Computed values

We ran r²SCAN on orthorhombic WCsSbO<sub>6</sub> (space group No. 46) and found that its magnetic moment is 0.00 μB per atom.

When orthorhombic NiTeO<sub>3</sub>·H<sub>2</sub>O (space group No. 36) is calculated with r²SCAN+U, the magnetic moment is 0.00 μB per atom.

When CaMn2Cl6 (space group Pnnm) is calculated with r²SCAN+U, the magnetic moment is 0.00 μB per atom.

We ran r²SCAN+rVV10 on tetragonal AuTlS<sub>2</sub> (space group No. 100) and found that its magnetic moment is 0.00 μB per atom.

We ran r²SCAN on rhombohedral MnCo<sub>4</sub>Se<sub>4</sub> (space group No. 160) and found that its magnetic moment is 0.56 μB per atom.

When rhombohedral VZr<sub>2</sub>NaSe<sub>4</sub> (space group No. 166) is calculated with r²SCAN+rVV10, the magnetic moment is 0.00 μB per atom.

We ran GGA-PBE on rhombohedral PrKTe<sub>2</sub> (space group No. 166) (remark: 4f moments left out) and found that its magnetic moment is 0.00 μB per atom.

We ran r²SCAN+rVV10 on CsCl-type RbF and found that its magnetic moment is 0.00 μB per atom.